Q: What does r²SCAN on HSE06 geometries give for a substitutional Pt dopant (Pt_{C}) in C (Fd-3m, No. 227) (charge -1, spin 3/2, about Td symmetry, nucleus: C with 4 C at 1.52 to 1.54 Å, 5.06 Å from the atom with the most spin, mean of 12 alike) (remark: in a test radical the isotropic part was over 25% off the all-electron value)?
A: The isotropic ¹³C hyperfine coupling constant is 1.85 MHz and the ¹³C anisotropic hyperfine parameter b (A∥ = a + 2b) is 0.39 MHz.

Q: What does r²SCAN on HSE06 geometries give for Ru on Si's site in 4H-SiC (P63mc) (4H polytype, charge -1, spin 1/2, on the hexagonal site of Si, about Cs symmetry, nucleus: C with 4 Si at 1.88 to 1.90 Å, 4.77 Å from the atom with the most spin, mean of 2 alike) (remark: in a test radical the isotropic part was over 25% off the all-electron value)?
A: The isotropic ¹³C hyperfine coupling constant is 22.4 MHz and the ¹³C anisotropic hyperfine parameter b (A∥ = a + 2b) is 1.81 MHz.